Simulation summary

Crystal  System  Theory  Remark  Average length of the stretching bonds [Å]  Axial component of the bond's Cartesian interatomic force constant [eV/Å²]
amorphous SiO2 with 4.1 OH per nm²  band of the O-H stretch of OH bonded to Hf and Si (one mode per cell) at the reacting site before the step O-H* + (O)2HfCl2* → (O)3HfCl* + HCl (earlier: HfCl4 binds at O-H and loses Cl as HCl, then the grafted group loses Cl as HCl to another O-H), 1.5 nm² cell  r2SCAN+rVV10  one small patch, and a learned potential made the glass  0.971  45.1